Simulation summary

| crystal | case | method | remark | result |
|---|---|---|---|---|
| H-adsorbed diamond(100) (θ = 15.8 H/nm², clean starting surface: 2×1, symmetric dimers) | reaction 1/2 H2(g) → H(surface), 1.01 nm² supercell | r2SCAN+rVV10 | this method missed its lab check on metals; r2SCAN+rVV10's magnetism here may be an artefact | average ΔE of reaction over the coverage range from zero to the present coverage -2.01 eV; average reaction energy from 11.9 per nm² to this coverage -1.94 eV |
| initially bare anatase TiO2(101), after replacing 0.9 O per nm² by 2 Br each | reaction O(surface) + 2 HBr(g) → 2 Br(surface) + H2O(g), 1.16 nm² cell | r2SCAN+rVV10 | not checked against measurements | average ΔE of reaction over the coverage range from zero to the present coverage -1.09 eV |
| initially unpassivated, dimerized germanium (100) in the buckled p(2×2) structure, after adsorbing 4.7 chlorine atoms per nm² | reaction HCl(g) → Cl(surface) + 1/2 H2(g), 1.28 nm² supercell | RPBE//r2SCAN+rVV10 | r2SCAN+rVV10 missed its lab check on metals | average ΔE of reaction over the coverage range from zero to the present coverage -0.86 eV |
| initially bare Si(100), with buckled dimers (p(2×2)), after adsorbing 1.7 Br per nm² | reaction 1/2 Br2(g) → Br(surface), 1.18 nm² cell | rev-vdW-DF2//r2SCAN+rVV10 | r2SCAN+rVV10 missed its lab check on metals | average ΔE of reaction over the coverage range from zero to the present coverage -2.25 eV |
| α-cristobalite SiO₂(101) surface carrying 4.9 fluorine atoms per nm² that has then adsorbed 3.7 HF per nm² | reaction HF(g) → HF(surface, split or whole), 1.63 nm² supercell | rev-vdW-DF2//r2SCAN+rVV10 | not checked against measurements; a rebuilt layer, which a real surface needn't reach | average ΔE of reaction over the coverage range from zero to the present coverage -0.50 eV; average reaction energy from 2.5 per nm² to this coverage -0.54 eV |
| ruthenium (0001) surface, bare before adsorption, with 15.9 × 10¹⁴ O atoms/cm² adsorbed | reaction O(g) → O(surface), 0.76 nm² supercell | RPBE//r2SCAN+rVV10 | r2SCAN+rVV10 missed its lab check | average ΔE of reaction over the coverage range from zero to the present coverage -4.67 eV |
| clean (100) surface of cubic TaN after uptake of 1.3 Cl atoms/nm² | reaction 1/2 Cl2(g) → Cl(surface), 0.77 nm² supercell | RPBE//r2SCAN+rVV10 | not checked against measurements; the starting surface has a lower form | average ΔE of reaction over the coverage range from zero to the present coverage -2.51 eV |
| initially bare AlN(10-10), after adsorbing 6.5 F per nm² | reaction F(g) → F(surface), 0.93 nm² cell | HSE06//r2SCAN+rVV10 | not checked against measurements; a rebuilt layer, which a real surface needn't reach | average ΔE of reaction over the coverage range from zero to the present coverage -5.03 eV |
| aluminum (111) surface, bare before adsorption, with 3.6 × 10¹⁴ I atoms/cm² adsorbed | reaction 1/2 I2(g) → I(surface), 0.83 nm² supercell | RPBE//r2SCAN+rVV10 | r2SCAN+rVV10 missed its lab check | average ΔE of reaction over the coverage range from zero to the present coverage -1.02 eV; average reaction energy from 1.2 per nm² to this coverage -1.01 eV |
| initially bare NiO(100) after substitution of 0.7 O per nm², each by 2 Cl | reaction O(surface) + Cl2(g) → 2 Cl(surface) + 1/2 O2(g), 1.38 nm² supercell | HSE06//r2SCAN+rVV10 | not checked against measurements | average ΔE of reaction over the coverage range from zero to the present coverage -0.25 eV |
| initially bare Ni(111), after adsorbing 9.6 S per nm² | reaction 1/2 S2(g) → S(surface), 0.62 nm² cell | RPBE//r2SCAN+rVV10 | r2SCAN+rVV10 missed its lab check; a rebuilt layer, which a real surface needn't reach; its electronic state is in doubt | average ΔE of reaction over the coverage range from zero to the present coverage -1.64 eV; average reaction energy from 6.4 per nm² to this coverage -0.83 eV |
| initially bare Si0.5Ge0.5(100), with buckled dimers (p(2×2)), after adsorbing 3.3 F per nm² | reaction 1/2 F2(g) → F(surface), 1.23 nm² supercell | r2SCAN+rVV10 | this method missed its lab check on metals; one random arrangement of the alloy | average ΔE of reaction over the coverage range from zero to the present coverage -4.67 eV; average reaction energy from 1.6 per nm² to this coverage -4.72 eV |
| F-adsorbed RuAl(110) (θ = 8.0 F/nm², initially adsorbate-free surface) | reaction F(g) → F(surface), 1.00 nm² supercell | rev-vdW-DF2//r2SCAN+rVV10 | r2SCAN+rVV10 missed its lab check; a rebuilt layer, which a real surface needn't reach; r2SCAN+rVV10's magnetism here may be an artefact | average ΔE of reaction over the coverage range from zero to the present coverage -5.26 eV |
| initially clean β-Si₃N₄(101̄0) with 0.8 N/nm² replaced by Cl (3 Cl per N) | reaction N(surface) + 3 HCl(g) → 3 Cl(surface) + NH3(g), 1.32 nm² supercell | (RPA+rSE)@PBEsol//r2SCAN+rVV10 | not checked against measurements; a rebuilt layer, which a real surface needn't reach | average ΔE of reaction over the coverage range from zero to the present coverage -6.76 eV |
| rhodium (100) surface, bare before adsorption, with 10.5 × 10¹⁴ O atoms/cm² adsorbed | reaction 1/2 O2(g) → O(surface), 1.15 nm² supercell | RPBE//r2SCAN+rVV10 | r2SCAN+rVV10 missed its lab check; a rebuilt layer, which a real surface needn't reach | average ΔE of reaction over the coverage range from zero to the present coverage -1.33 eV; average reaction energy from 7.0 per nm² to this coverage -0.82 eV |
| OH-covered m-ZrO₂(1̄11) with 4.5 nm⁻² bridge-bonded OH, after one-for-one Cl-for-OH exchange of 1.5 OH nm⁻² | reaction OH(surface) + HCl(g) → Cl(surface) + H2O(g), 1.33 nm² supercell | HSE06//r2SCAN+rVV10 | not checked against measurements | average ΔE of reaction over the coverage range from zero to the present coverage -0.63 eV; average reaction energy from 0.8 per nm² to this coverage -0.61 eV |
| restructured pre-fluorinated m-HfO₂(1̄11) carrying F, after O-to-F exchange of 0.8 O nm⁻² at 2 F per O removed | reaction O(surface) + F2(g) → 2 F(surface) + 1/2 O2(g), 1.31 nm² supercell | r2SCAN+rVV10 | not checked against measurements; a rebuilt layer, which a real surface needn't reach | average ΔE of reaction over the coverage range from zero to the present coverage -4.45 eV |
| initially bare Cu(111), after adsorbing 1.5 Cl per nm² | reaction Cl(g) → Cl(surface), 0.66 nm² cell | rev-vdW-DF2//r2SCAN+rVV10 | r2SCAN+rVV10 missed its lab check | average ΔE of reaction over the coverage range from zero to the present coverage -3.33 eV |
| iridium (111) surface, bare before adsorption, with 1.3 × 10¹⁴ Br atoms/cm² adsorbed | reaction 1/2 Br2(g) → Br(surface), 0.76 nm² supercell | r2SCAN+rVV10 | this method missed its lab check | average ΔE of reaction over the coverage range from zero to the present coverage -2.11 eV |
| initially bare TiN(100), after adsorbing 8.4 F per nm² | reaction HF(g) → F(surface) + 1/2 H2(g), 0.71 nm² cell | RPBE//r2SCAN+rVV10 | not checked against measurements | average ΔE of reaction over the coverage range from zero to the present coverage -1.13 eV |
| platinum (111) surface, bare before adsorption, with 15.0 × 10¹⁴ H atoms/cm² adsorbed | reaction 1/2 H2(g) → H(surface), 0.80 nm² supercell | r2SCAN+rVV10 | this method missed its lab check; a rebuilt layer, which a real surface needn't reach; r2SCAN+rVV10's magnetism here may be an artefact | average ΔE of reaction over the coverage range from zero to the present coverage -0.48 eV; average reaction energy from 11.2 per nm² to this coverage -0.40 eV |
| initially clean bixbyite In₂O₃(111) with 3.4 O atoms per nm² each replaced by 2 Cl | reaction O(surface) + 2 HCl(g) → 2 Cl(surface) + H2O(g), 1.78 nm² supercell | RPBE//r2SCAN+rVV10 | not checked against measurements; a rebuilt layer, which a real surface needn't reach | average ΔE of reaction over the coverage range from zero to the present coverage -1.36 eV; average reaction energy from 1.7 per nm² to this coverage -0.62 eV |
| initially bare InP(110), after adsorbing 6.1 HCl per nm² | reaction HCl(g) → HCl(surface, split or whole), 1.47 nm² cell | rev-vdW-DF2//r2SCAN+rVV10 | r2SCAN+rVV10 missed its lab check on metals; a rebuilt layer, which a real surface needn't reach | average ΔE of reaction over the coverage range from zero to the present coverage -1.17 eV; average reaction energy from 4.1 per nm² to this coverage -0.47 eV |
| OH-terminated β-Ga₂O₃(010) (5.8 terminal and 5.8 bridging groups per nm²) after exchange of 0.7 OH groups per nm² for chlorine | reaction OH(surface) + 1/2 Cl2(g) → Cl(surface) + 1/2 O2(g) + 1/2 H2(g), 1.37 nm² supercell | RPBE//r2SCAN+rVV10 | not checked against measurements | average ΔE of reaction over the coverage range from zero to the present coverage 0.91 eV |
| initially bare α-MoO3(010), after adsorbing 1.5 HF per nm² | reaction HF(g) → HF(surface, split or whole), 1.29 nm² cell | (RPA+rSE)@PBEsol//r2SCAN+rVV10 | not checked against measurements; rSE may overbind here; the slab may be too thin | average ΔE of reaction over the coverage range from zero to the present coverage -0.36 eV |
| initially bare a-InGaZnO₄ after replacement of 3.4 O/nm² with Br (2 Br per O replaced) | reaction O(surface) + Br2(g) → 2 Br(surface) + 1/2 O2(g), 1.16 nm² supercell | RPBE//r2SCAN+rVV10 | not checked against measurements; a rebuilt layer, which a real surface needn't reach; one patch of a glass that a learned potential made | average ΔE of reaction over the coverage range from zero to the present coverage -0.36 eV |
| MoS₂ nanosheet one layer thick, carrying 1.4 F adatoms per square nanometre | reaction HF(g) → F(surface) + 1/2 H2(g), 1.40 nm² supercell | rev-vdW-DF2//r2SCAN+rVV10 | not checked against measurements | average ΔE of reaction over the coverage range from zero to the present coverage 1.83 eV |
| 4H-SiC(0001), with one H on each top Si atom, after replacing 6.1 H per nm² by F | reaction H(surface) + HF(g) → F(surface) + H2(g), 0.98 nm² supercell | rev-vdW-DF2//r2SCAN+rVV10 | r2SCAN+rVV10 missed its lab check on metals; on the hexagonally stacked one of this polytype's two terraces | average ΔE of reaction over the coverage range from zero to the present coverage -1.26 eV; average reaction energy from 3.1 per nm² to this coverage -1.24 eV |
| molybdenum (100) surface, bare before adsorption, with 5.1 × 10¹⁴ Cl atoms/cm² adsorbed | reaction Cl(g) → Cl(surface), 0.79 nm² supercell | r2SCAN+rVV10 | this method missed its lab check; a rebuilt layer, which a real surface needn't reach; r2SCAN+rVV10's magnetism here may be an artefact | average ΔE of reaction over the coverage range from zero to the present coverage -4.78 eV |
| tungsten (110) surface, bare before adsorption, with 7.1 × 10¹⁴ F atoms/cm² adsorbed | reaction F(g) → F(surface), 0.85 nm² supercell | RPBE//r2SCAN+rVV10 | r2SCAN+rVV10 missed its lab check | average ΔE of reaction over the coverage range from zero to the present coverage -4.53 eV |
| rearranged form of bare C54-TiSi2(001), after adsorbing 5.1 Cl per nm² | reaction 1/2 Cl2(g) → Cl(surface), 1.57 nm² supercell | r2SCAN+rVV10 | not checked against measurements; a rebuilt layer, which a real surface needn't reach | average ΔE of reaction over the coverage range from zero to the present coverage -2.79 eV; average reaction energy from 3.8 per nm² to this coverage -2.80 eV |
| F-substituted, OH-terminated amorphous Al₂O₃ (rearranged, 1.8 OH nm⁻² replaced) | reaction OH(surface) + 1/2 F2(g) → F(surface) + 1/2 O2(g) + 1/2 H2(g), 1.11 nm² supercell | r2SCAN+rVV10 | not checked against measurements; one patch of a glass that a learned potential made | average ΔE of reaction over the coverage range from zero to the present coverage -0.84 eV |